DFT results

Crystal & Space group & System & Method & Remark & Atomic volume [Å3/atom] \\
\hline
hexagonal CoCu5Ni4 & P-6m2 & -0.75% biaxial strain in the (0001) plane & rev-vdW-DF2 & doubtful & 11 \\
trigonal CdO2Zn & P3m1 & -1% uniaxial strain along [0001] & PET-OMat-S+D3(BJ) (machine-learned potential) & - & 14 \\
tetragonal Fe6NiPt & P4/mmm & - & vdW-DF-cx & - & 12 \\
monoclinic Al3In2N8Sc3 & Cm & - & PET-OMat-S (machine-learned potential) & - & 11 \\
trigonal AlC3Ti2W2 & P3m1 & +1% uniaxial strain along [0001] & PET-OMAD-S (machine-learned potential) & - & 12 \\
orthorhombic CoFe4 & Fmmm & - & MEAM (force field) & - & 12 \\
cubic Mg4O8SnTi & F-43m & - & rigid-ion Morse (force field) & - & 11 \\
cubic Ba2O6SnTi & Fm-3m & +2.4% biaxial strain in the (001) plane & PET-OMat-S (machine-learned potential) & - & 14 \\